DFT results

Compound & Space group & Case & Functional & Remark & Result \\
\hline
PtTiMoS6 & P3m1 & - & PET-OMat-S (machine-learned potential) & doubtful: it includes the strain energy of another functional's geometry & E$_{f}$ -0.71 eV atom⁻¹ \\
Ta$_{5}$WCo$_{4}$ & P4/mmm, #123 & - & PBEsol+SOC & doubtful & near-Fermi-level density of states (DOS, window half-width ≈ 0.2 eV) 1.097 states/eV per atom \\
α-NbO2 & I41/a & - & DFT-HSE06 & - & theoretical minimum direct band gap 1.604 eV \\
Y$_{3}$AlTe$_{6}$ & R-3, #148 & same cell size and shape as Sc$_{3}$AlTe$_{6}$ & DFT-r2SCAN & - & mean nearest-neighbour distance 2.833 Å; average first-shell bond length around the Y site 3.050 Å \\